- Ag7TlSe (P4/nmm): linear response in r2SCAN e-ph coupling parameter λ from the r²SCAN meta-GGA 0.36
- ScZr6NbN8 (Fm-3m): linear response in r2SCAN e-ph coupling parameter λ from the r²SCAN meta-GGA 1.07
- SrNi2P2 (I4/mmm): linear response in r2SCAN e-ph coupling parameter λ from the r²SCAN meta-GGA 0.60
- Mo2Zr2SiC3 (P6_3/mmc): linear response in r2SCAN e-ph coupling parameter λ from the r²SCAN meta-GGA 1.39